{"compound": "CaZnF4", "space_group": "No. 123", "method": "DFT (PBE)", "εs": 17.5}
{"compound": "TiSiC2", "space_group": "No. 156", "system": "+0.75% biaxial strain in the (0001) plane", "method": "DFT (PBEsol)", "remark": "doubtful", "εs": 23.0}
{"compound": "cubic SrF2", "space_group": "Fm-3m", "system": "at 2 GPa", "method": "PBE+D4", "εs": 6.8, "measured": "SrF2 (Fm-3m) at ambient pressure: static permittivity = 6.6"}
{"compound": "SnSi2C3", "space_group": "No. 36", "method": "DFT (PBEsol)", "εs": 12.1}